Computed values

Formula	Symmetry	Case	Theory	Result
Pd5CuSn2	Pbam	neutral tin vacancy defect, 32 atoms/cell	r²SCAN	density of states within about 0.4 eV of the Fermi energy 0.265 states/eV per atom
SnSTe	I4_1md	iodine replacing tellurium, 1-in-8 replacement	r2SCAN-L	density of states within about 0.4 eV of the Fermi energy 0.296 states/eV per atom
Sr2Cu2BiSb	C2/m	-	GAM	density of states within about 0.4 eV of the Fermi energy 0.251 states/eV per atom
Zr2MoCu	Fm-3m	neutral Zr vacancy, 32-atom cell	r²SCAN	density of states within about 0.4 eV of the Fermi energy 0.718 states/eV per atom
HfW2TiSi4	Pm	molybdenum replacing titanium, 1-in-4 replacement	HSE06	density of states within about 0.4 eV of the Fermi energy 0.256 states/eV per atom
AuCu3Al2	C2/c	Hg substituting for Au, 1 in 8	HSE06	density of states within about 0.4 eV of the Fermi energy 0.195 states/eV per atom
CaPtAs	P-6m2	Sr substituting for Ca, 25% Sr	LDA	density of states within about 0.4 eV of the Fermi energy 0.456 states/eV per atom
Hf2Ir2CoNiAl2	P-4m2	-	optPBE-vdW	density of states within about 0.4 eV of the Fermi energy 0.529 states/eV per atom; spin polarization P close to the Fermi level 10.55 %; maximum local spin moment 1.020 μ_B